DFT results

Calculations on gaseous Co(tBu-dad)2 (tBu-dad: 1,4-di-tert-butyl-1,4-diazabutadiene) with ωB97M(2)//PBE0-D3(BJ) yield an energy of the broken-symmetry quartet relative to the doublet of 38.9 kJ/mol.